Simulation summary

Task: estimate the ωB97X-D3(BJ) result for the reactant complex (RC) for the ligand-exchange reaction Zr(CH$_{3}$)$_{3}$Cl + Al(CH$_{3}$)$_{3}$ → Zr(CH$_{3}$)$_{4}$ + Al(CH$_{3}$)$_{2}$Cl in the gas phase (singlet state).
Answer: C-Al Mayer bond order (additional bond between the two reactants) 0.77 and total Hirshfeld charge on the first reactant's atoms -0.08 e